With DFT-HSE06, we obtain for the point defect Cl(C) in 4H-carborundum (4H polytype, C(h) site, q = 0, S = 1/2, symmetry ~Cs) a total spin population on the C atoms of 0.31 electrons, a total spin population on the Cl atoms of 0.02 electrons and a total spin population on the Si atoms of 0.68 electrons.